Simulation summary

We ran DFT (PBEsol) on the (110) surface of titanium nitride (TiN) (6.0-Å-thick slab) and found that its surface formation energy is 3.2 J/m2.

We ran DFT (PBE) on ordered Mg₀.₂₅Zn₀.₇₅O(112̄0) surface [No. 156] (4.9-Å-thick slab) and found that its surface formation energy is 1.0 J/m2.

When ordered Hf₀.₅Zr₀.₅Si₂(100) surface [No. 51] (5.5-Å-thick slab) is calculated with DFT (PBE), the surface formation energy is 1.6 J/m2.

We ran PET-MAD-S 1.6 (machine-learned potential) on the (11-20) surface of Si2CGe [R3m] (10.0 Å film) (remark: doubtful: the cells may differ in a second way, such as a distortion that only some of them made, so their differences needn't come from the stated change) and found that its surface formation energy is 0.5 J/m2.

We ran SevenNet-l3i5 (machine-learned potential) on Hf₂MgO₅(001) surface [No. 63] (15.5-Å-thick slab) and found that its surface formation energy is 1.6 J/m2.

When PtSiZr(110) surface [No. 216] (8.7-Å-thick slab) is calculated with DFT-LDA (remark: doubtful: it includes the strain energy of another functional's geometry), the surface formation energy is 2.4 J/m2.

When CuMg(110) surface [No. 99] (4.4-Å-thick slab) is calculated with MACE-MPA-0 (machine-learned potential), the surface formation energy is 0.8 J/m2.

When the (11-20) surface of breithauptite (NiSb) [P63/mmc] (5.9 Å film) is calculated with DFT (PBEsol), the surface formation energy is 1.2 J/m2.

We ran r2SCAN meta-GGA on CoGeNiSi(100) surface [No. 4] (9.2-Å-thick slab) (remark: doubtful: it includes the strain energy of another functional's geometry) and found that its surface formation energy is 1.3 J/m2.

We ran DFT (PBE) on B1 hafnium carbide(110) surface (11.3-Å-thick slab) (remark: doubtful: it includes the strain energy of another functional's geometry) and found that its surface formation energy is 3.6 J/m2. When HfC (phase not stated) is measured, the mean surface energy is 2.13 J/m² (1723 K, multiphase equilibrium).

When CNb₂S(010) surface [No. 44] (6.4-Å-thick slab) is calculated with PET-MAD-S 1.6 (machine-learned potential), the surface formation energy is 2.0 J/m2.

We ran Buckingham (force field) on titanium dioxide-II(100) surface [No. 60] (9.2-Å-thick slab) and found that its surface formation energy is 2.4 J/m2. As measured, TiO2 (rutile, P42/mnm) has a mean surface energy of 2.2 J/m² (calorimetry).

We ran MACE-MPA-0 (machine-learned potential) on Ge₂Ni₆P(101̄0) surface [No. 189] (21.2-Å-thick slab) and found that its surface formation energy is 1.6 J/m2.

We ran PBE+D3(BJ) on the (010) surface of CuAu [C2/m] (13.7 Å film) (remark: doubtful: it includes the strain energy of another functional's geometry) and found that its surface formation energy is 1.8 J/m2.

We ran DFT-LDA on the (10-10) surface of Hf2TiC3 [P-3m1] (5.5 Å film) (remark: doubtful: it includes the strain energy of another functional's geometry) and found that its surface formation energy is 4.1 J/m2.

We ran PBEsol+D3(BJ) on the (110) surface of CdHgTe2 [Pmc21] (8.0 Å film) (remark: doubtful: it includes the strain energy of another functional's geometry) and found that its surface formation energy is 0.4 J/m2.